Simulation summary

Crystal & Space group & Case & Theory & Distance from the dopant's acceptor transition level to the nearer of the VBM and CBM [eV] \\
\hline
delafossite AgAlO2 & R-3m & Be on the Al site & derived from HSE06 and from a hydrogen-like model (on r2SCAN's band mass) & 0.15 \\